First-principles data

At the DFT-PBEsol level, the band of the Hf-O stretch of OH bonded to Hf (one mode per cell) at the reacting site before the step Hf-O-H* + Zr(NMe2)4 → Hf-O-Zr(NMe2)3* + HNMe2 (earlier: HfCl4 binds at O-H and loses Cl as HCl, then H2O replaces the grafted group's Cl with OH, releasing HCl (three times)) on α-cristobalite SiO2(101) with a single-silanol density of 4.9 nm⁻² (cell area 1.6 nm²) shows an average length of the stretching bonds of 1.915 Å.